Simulation summary

| crystal | space group | case | functional | remark | log10 of the oxygen solubility (atoms per host atom) at 100 °C | log10 of the oxygen solubility (atoms per host atom) at 400 °C | log10 of the oxygen solubility (atoms per host atom) at 800 °C |
|---|---|---|---|---|---|---|---|
| VC | Fm-3m, no. 225 | O interstitial, host C forced off its site and replaced there by O, exposed to 1 bar H2O + 1 bar H2, compound formation suppressed | r2SCAN | not checked against measurements; run without spin, though r2SCAN would give the crystal moments | -35.3 | -20.1 | -12.9 |